Calculated properties

| crystal | symmetry | functional | V/N [Å3/atom] |
|---|---|---|---|
| CuCo2 | P-6m2 | DFT (PBE) | 11.3 |